Calculated properties

An N atom (in a molecule with no bond to the surface; bonded to H, C and N; donating an H bond to O) of intact adsorbed 1,2,4-triazole on OH-terminated α-cristobalite SiO<sub>2</sub>(101) bearing 4.9 single Si–OH groups per square nanometer (surface concentration Γ = 0.61 nm⁻²) was studied in r2SCAN+rVV10, where its bond length N-H equals 1.02 Å, its bond length N-C equals 1.33 Å, its bond length N-N equals 1.35 Å, its hydrogen-bond length from H to its acceptor (donated to O) equals 1.95 Å and its height above the adsorbate-free surface's top heavy atom equals 1.4 Å.
Within r2SCAN+rVV10, a surface N atom (bonded to H and Si, and to Si of the adsorbate; accepting an H bond from N, donating an H bond to N; 0.1 Å above the adsorbate-free surface's top heavy atom) beside the adsorbed product of the step N-H* + SiMe3(NMe2) → N-SiMe3* + HNMe2 on β-Si<sub>3</sub>N<sub>4</sub>(10-10) surface with 4.5 NH<sub>2</sub> and 4.5 NH groups per nm² (surface concentration Γ = 0.76 nm⁻²) (remark: the product may have lower forms) is found to have a bond length N-H of 1.02 Å, a bond length N-Si of 1.73 Å, a bond length N-Si (to the adsorbate) of 1.74 Å, a hydrogen-bond length from H to its acceptor (donated to N) of 2.13 Å and a hydrogen-bond length from H to its acceptor (accepted from N) of 2.37 Å.